Simulation summary

formula	space group	functional	remark	result
Mg3Pt3Al	Cmmm	r2SCAN	-	EFG tensor eigenvalue Vzz for Al 1.45 ×10²¹ V/m²; EFG asymmetry (Al) 0.65; absolute value of the nuclear quadrupole coupling constant of aluminum 5.14 MHz; highest-frequency Al NQR line 1.44 MHz
Fe6CoGe	R-3m	r2SCAN	metallic, and in good metals electrons carry most of the heat	ratio of bulk to shear moduli (K/G) 2.42; vl 5.66 km s⁻¹; transverse elastic wave velocity vt 2.92 km s⁻¹; average sound velocity 3.27 km s⁻¹; Debye temperature (ΘD) 428 K; κL,min 1.2 W/m·K
Y2Ni3Ru	R-3m	r2SCAN	-	modulus of rigidity (G) 47.5 GPa; modulus of elasticity 128 GPa; Poisson's coefficient ν 0.35; crystallographic density Dx 8.03 g/cm3; bulk modulus of elasticity 141 GPa; A^U 0.33
Y7InS5	Cmcm	r2SCAN	-	Y 4d partial density of states at the Fermi level per eV per Y atom 0.79; In 5s partial density of states at the Fermi level per eV per In atom 0.017; In 5p partial density of states at the Fermi level per eV per In atom 0.22; S 3p partial density of states at the Fermi level per eV per S atom 0.066
UNI	P4/nmm	r²SCAN+rVV10	-	U 6d PDOS per atom integrated over occupied states 1.8; uranium 6d band centre (filled states only, Fermi level at zero) -4.48 eV; U 5f PDOS per atom integrated over occupied states 2.8; uranium 5f band centre (filled states only, Fermi level at zero) -1.43 eV; N 2p PDOS per atom integrated over occupied states 3.7; nitrogen 2p band centre (filled states only, Fermi level at zero) -4.11 eV
PrTl3	Pm-3m	r2SCAN	-	B0 52 GPa
Na2SnTeO6	P21/c	r2SCAN	-	B0 142 GPa
MnCuAu4	C2/m	r2SCAN	-	maximum local spin magnetic moment μ_spin within a sphere 4.21 Bohr magnetons